Formula & Symmetry & System & Functional & Result \\
\hline
SiC & P63mc & O on C's site at the Si core of the Frank partial of vacancy type, 4H polytype, Burgers vector 1/4[0001], line along ⟨11-20⟩, fault plane (0001), lowest core structure found, one defect per 12.3 Å of line & r²SCAN & shortest interatomic distance from O in the bulk crystal (charge state +2) 2.00 Å; q_Löwdin(O), bulk, defect charge +2 -0.68 e \\
GaSb & F-43m & O interstitial at the Sb-core 90° Shockley partial dislocation, Burgers vector 1/6⟨112⟩, line along ⟨110⟩, glide plane (111), core structure: glide set, with the double-period reconstruction, one defect per 17.3 Å of line & r²SCAN & shortest bond length of O at the dislocation core in the 0 charge state 1.83 Å; Loewdin partial charge of the oxygen atom at the dislocation core, for overall defect charge 0 -0.78 e; distance from the dislocation core center to the most stable site, q = 0 3.0 Å; percentage excess in Voronoi volume, in the pristine core, at its preferred site in charge state 0 4.5 % \\